Computed values

At the HSE06 ΔSCF on r2SCAN+rVV10 geometries level, an O atom (in OH; bonded to H, and to C of the surface; donating an H bond to O) of reacted O3 (split into CH3O (with CH3 from the slab, with no bond to the surface) and O2 (on C and Si)) on amorphous SiO₂ bearing 4.1 silicon-bound CH₃ groups per square nanometer (surface concentration Γ = 0.69 nm⁻²) (remark: not checked against measurements; one small patch, and a learned potential made the glass; other products may be lower) shows a core-level O 1s binding-energy shift (relative to O bonded to O in gaseous O3) of -3.53 eV. According to PBEsol ΔSCF on HSE06 geometries, an O atom (bonded to 1 Al at 1.71 Å and 2 Zn at 1.90 to 1.93 Å; 4.3 Å from the defect's centre; 0.1 Å into the amorphous Al2O3 from the interface) at an O vacancy with 2 N in place of 2 O beside it (charge 0; 1.3 Å into the amorphous Al2O3 from the interface) in a stack of a-Al₂O₃/a-InGaZn₄O₇ stack (remark: atoms' shifts narrowly missed their lab check; one small model of the interface; includes a wider rearrangement of the stack; atoms move off their sites) has a core-level O 1s binding-energy shift (relative to the same atom without the defect) of 0.01 eV, an initial-state part of the O 1s shift (relative to the same atom without the defect) of 0.05 eV and a final-state (screening) part of the O 1s shift (relative to the same atom without the defect) of -0.04 eV. At the r2SCAN ΔSCF on HSE06 geometries level, an O atom (bonded to 3 Si at 1.76 to 1.86 Å; 2.6 Å from the defect's centre; 1.6 Å into the Si from the interface) at interstitial H (charge +1; 0.5 Å into the amorphous SiO2 from the interface) in a stack of compressively strained SiO₂/Si(001) (1.5% biaxial) (remark: atoms' shifts narrowly missed their lab check; one small model of the interface; includes a wider rearrangement of the stack; a final state kept from drawing electrons into an empty level; includes this model's interface dipole) shows a core-level O 1s binding-energy shift (relative to the mean line inside the amorphous SiO2 without the defect) of 0.57 eV. At the HSE06 ΔSCF on r2SCAN geometries level, a missing hafnium atom in HfSiO₄ [No. 141] (charge -4, atom: O with 1 Si at 1.58 Å and 1 Hf at 2.05 Å, 2.2 Å from the defect) (remark: such values missed their lab check) shows a core-level O 1s binding-energy shift (relative to the perfect crystal) of -2.44 eV.